Calculated properties

crystal & symmetry & system & method & remark & result \\
\hline
Cu3Al & Pmmn & freestanding 0.49-nm-diameter nanowire oriented along the [010] direction, 8-atom periodic unit of composition Al2Cu6, a shorter than b, T = 300 K, axial transport & RPBE on rescaled r²SCAN geometries & not checked against measurements; very sensitive to the Fermi level; run without spin, though it may be magnetic & ballistic conductance 2.62 G₀; area-normalized ballistic conductance 1.03 ×10¹⁵ S/m²; ballistic conductance per unit area relative to bulk 1.08; σ/σ_bulk (same constant τ) 1.03 \\
Cr at the coincidence heterointerface of Cu(111) on Si-terminated 3C-SiC(111) & - & one solute atom per 0.72 nm², with SiC strained -1.4% and -1.4% to fit a 13:9 surface-cell match at 13.9° rotation & PBEsol & not checked against measurements; an idealized interface, with no sites tried inside the SiC & E_seg at the most favorable segregation site, relative to a substitutional site in bulk Cu (negative if bound) -0.59 eV \\
orthorhombic Hf0.5Zr0.5O2(100) on amorphous SiO2 & - & Zr atom (bonded to 6 O at 2.07 to 2.28 Å; 2.2 Å from the defect's centre; 4.0 Å into the orthorhombic Hf0.5Zr0.5O2 from the interface) at an O vacancy (charge +1; spin moment 1 μB; 4.5 Å into the orthorhombic Hf0.5Zr0.5O2 from the interface) in a stack & PBEsol ΔSCF on HSE06 geometries & atoms' shifts narrowly missed their lab check; one small model of the interface; the alloy is an ordered stand-in & Zr 3d core-level shift in the initial-state approximation, with respect to the same atom in the absence of the defect 0.06 eV \\
fluorine incorporated in place of oxygen in an amorphous Ga-Zn-O network (Ga-to-Zn ratio of 1 to 1) & - & original O-site coordination: 1 Ga + 3 Zn at 1.89, 1.94, 1.97 and 2.05 Å, respectively & HSE06 & a learned potential made the glass; not checked against measurements; one site in one model; includes a lasting rearrangement of the glass & Fermi level, counted upwards from the conduction band minimum, at which the ion takes two electrons and parts into a neutral O vacancy and a distant ion (charge +1) -0.09 eV \\
WC & P-6m2 & rhodium interstitial defect (Rh_{i}) & r2SCAN & - & QTAIM atomic charge q(Rh) -0.59 e; Rh site moment, m(Rh) 0 μ_B; relaxation volume 21.7 Å³; shortest rhodium-carbon distance 1.90 Å; shortest rhodium-tungsten distance 2.33 Å \\
OH* on Br-precovered Mo(321), 7.2 Br nm⁻² & - & simulation cell of 1.11 nm² in the surface plane & rev-vdW-DF2 & - & d(O_ads–Mo_surf), shortest 2.10 Å; O–H bond length in the adsorbate 0.98 Å \\
diamond cubic Si & - & substitutional germanium atom neighboring a substitutional gold atom (GeSi–AuSi), charge +1, spin 1, about Cs symmetry, nucleus: Si with 4 Si at 2.35 to 2.36 Å, 5.95 Å from the atom with the most spin, mean of 2 alike & DD-PBE0 on HSE06 geometries & the ground state is unsure; the isotropic part lacks core polarization & isotropic ²⁹Si hyperfine parameter A_iso -8.79 MHz; ²⁹Si dipolar hyperfine coupling T (A∥ = a_iso + 2T) -2.38 MHz \\
GeO2 on (001) germanium & - & O vacancy (charge 0; 0.9 Å into the Ge from the interface; nearest its centre are Ge at 1.4 Å, Ge at 1.6 Å and O at 2.2 Å) in a stack & PBEsol on HSE06 geometries & atoms' shifts narrowly missed their lab check; one small model of the interface & defect-induced initial-state ΔEB(Ge 2p) for one atom at a distance of 1.4 Å from the defect center 0.09 eV; defect-induced initial-state ΔEB(Ge 2p) for one atom at a distance of 1.6 Å from the defect center 0.10 eV; defect-induced initial-state ΔEB(O 1s) for one atom at a distance of 2.2 Å from the defect center 0.15 eV; defect-induced initial-state ΔEB(O 1s) for one atom at a distance of 2.6 Å from the defect center 0.10 eV; defect-induced initial-state ΔEB(Ge 2p) for one atom at a distance of 3.3 Å from the defect center 0.09 eV; mean initial-state Ge 2p core-level shift (CLS) in binding energy due to the defect for 2 atoms at 3.4 Å from its centre 0.01 eV \\
near-interface As_Si in the Si4O5N2/Si(001) system & - & d = 1.6 Å from interface 2 into a-Si4O5N2, first shell 1 N / 3 O & TASK & one site in one model; includes a wider rearrangement of the stack; not converged with the cell's size; the same calculation in HSE06 missed its lab check & effective U for charge state 0 0.53 eV \\
monoclinic ZrO2 & P21/c & Al on Zr's site next to C on O's site, in its lowest form at each charge & DD-r²SCAN & not checked against measurements & (2+/+) double donor level above the valence band 3.72 eV; shift per unit pressure of the (+2/+1) defect level measured from the valence band edge, ET − EV -6 meV/GPa; linear pressure coefficient of E_CBM − ε(+2/+1) 8 meV/GPa \\
conversion of NH3* and I* to NH2* and HI* on the Si-terminated (210) facet of HfSi (unit cell with b < c < a) & - & - & RPBE//rev-vdW-DF2 & not checked against measurements & reaction energy with each species adsorbed separately 1.76 eV \\
SiF3-SiF3 silicon cluster model with its Si-Si bond oxidized by HO2⁻ in aqueous solution & - & 3 additional explicit water molecules, 1 M etchant, stepwise oxidation & ωB97M-V/SMD//B3LYP-D4 & this method missed its lab check & contribution of the gas-phase electronic energy to Δ‡G at T = 25 °C 62.5 kJ mol⁻¹; solvation part of ΔG_act (continuum model, T = 25 °C) -32.3 kJ mol⁻¹; ZPE part of the Gibbs barrier (25 °C) -2.8 kJ mol⁻¹; thermal enthalpy contribution to ΔG‡ at 25 °C -3.0 kJ mol⁻¹; contribution of the entropy of activation to ΔG‡ at 25 °C (−TΔS‡) 7.9 kJ mol⁻¹ \\
Na2Si2O5 glass & - & reaction Si-O + HF → Si-F + H-O of one molecule with one Si-O bond, at the saddle point for breaking a typical 1.61 Å bond between the Si under attack (4 O neighbors) and the leaving O (2 Si neighbors, bond angle 162°) & r²SCAN+rVV10 & a learned potential made the glass; other bonds change too; leaves out any barrier to the bond's final parting; a higher saddle may lie on the way & imaginary frequency ωi of the unstable mode in an otherwise rigid glass 123 cm^-1; r(Si_attacked–O_leaving) 1.75 Å; distance between the attacked Si and the F of the molecule 2.00 Å; internuclear distance r from the transferred H to the F of the attacking molecule 1.42 Å; d(O_leaving–H_transferred) 1.04 Å \\
TiN(111) with a full monolayer of NH in the next-layer N positions & - & reaction N-H* + AlMe3 → N-AlMe2* + CH4 (first ligand exchange), 0.93 nm² slab cell & r²SCAN+rVV10 & - & Bader charge of reacting N (TS) -1.78 e; Bader charge of reacting H (TS) 0.34 e; Bader charge of reacting Al (TS) 2.42 e; Bader charge of reacting C (TS) -0.53 e \\
GaAs(110) surface without adsorbates & - & reaction H2Se(g) → SeH* + H* (dissociative adsorption; SeH goes to the Ga atom and H to the As atom) at two bonded surface atoms (bare Ga and bare As), 1.35 nm² slab cell & rev-vdW-DF2//r²SCAN+rVV10 & r2SCAN+rVV10 missed its lab check on barriers & surface reaction barrier from the adsorbed reactant, E_act 0.77 eV; ETS − E(separated reactants) 0.00 eV; reverse barrier 0.95 eV \\
amorphous indium gallium oxide with an atomic In:Ga ratio of 1:5 & - & O atom (bonded to 3 Ga; 2.80 Å from the defect) at an O vacancy with two H 4.2 and 7.2 Å away (charge +2; as one H on metal and a hydroxyl; the missing O was bonded to 3 Ga; the metals nearest to the vacant site are Ga at 1.9 Å, Ga at 2.2 Å, Ga at 2.3 Å, Ga at 3.0 Å and Ga at 3.0 Å) & r2SCAN & not checked against measurements; a learned potential made the glass; without the cell's charged background, about 0.2 eV higher per unit of positive charge; with the core hole its sign may differ & initial-state O 1s core-level shift (CLS) from the mean O binding energy in the defect-free film -0.17 eV; initial-state chemical shift of the O 1s XPS binding energy from the same atom's defect-free value 0.33 eV \\